First-principles data

1. Mo2 Re1 S8 W1 (Imm2), N at the S position (N_S) (site 4 of 4), x_N = 12.5%: PBE+D3(BJ) lattice constant a 3.103 Å, lattice constant b 24.01 Å, lattice constant c 5.367 Å, mean distance from the doped site to its 3 nearest neighbours 2.048 Å, change in volume per atom -3.132 %
2. Li1 S2 Sb1 (P2_1/m): DFT-PBE lattice constant a 5.608 Å, lattice constant b 5.505 Å, lattice constant c 5.687 Å, density 3.649 g/cm³, mean distance to the nearest neighbour 2.525 Å, β of the conventional cell 91.51 °
3. ordered AlP0.25As0.75 (R3m), biaxially strained by +3% in the (0001) plane ({111} in cubic notation): DFT-PBEsol lattice constant a 4.097 Å, lattice constant c 38.38 Å
4. cubic barium zirconate (Pm-3m), Ta at the Zr position (Ta_Zr), x_Ta = 12.5%: DFT-r2SCAN lattice constant a 4.193 Å, mean distance from the doped site to its 6 nearest neighbours 2.025 Å, change in volume per atom -0.945 %
5. zinc-blende cadmium selenide: DFT-PBEsol lattice constant a 6.090 Å, density 5.629 g/cm³, mean distance to the nearest neighbour 2.637 Å, mean distance from Se to its 4 nearest neighbours 2.637 Å; vs measured: a = 6.05 Å (β (cubic)), density 5.57 g/cm³ (sphalerite)
6. Al4 As7 Ga3 (Cm), Mg at the Ga position (Mg_Ga) (site 2 of 3), 1 out of 9: DFT-PBE lattice constant a 7.058 Å, lattice constant b 4.074 Å, lattice constant c 23.38 Å, mean distance from the doped site to its 4 nearest neighbours 2.578 Å, change in volume per atom 0.652 %
7. Mg2 Zn1 (C2/c): DFT-PBE lattice constant a 8.918 Å, lattice constant b 5.300 Å, lattice constant c 5.951 Å, density 3.218 g/cm³, mean distance to the nearest neighbour 2.918 Å, β of the conventional cell 123.2 °
8. antiperovskite Ni3GaN: DFT-PBE lattice constant a 3.784 Å, density 7.965 g/cm³, mean distance to the nearest neighbour 2.049 Å, mean distance from Ni to its 2 nearest neighbours 1.892 Å